Simulation summary

At the GGA-PBEsol level, TaNbInC (P-6m2) shows a volume of 15 Å³ per atom.